Computed values

Crystal  Symmetry  Functional  Band centre from the Fermi level (filled shells, Sb 5s) [eV]  Electrons per atom (filled shells, Sb 5p)  Band centre from the Fermi level (filled shells, Sb 5p) [eV]
Y6SnSb5  C2/m, #12  r²SCAN+rVV10  -8.80  3.9  -1.94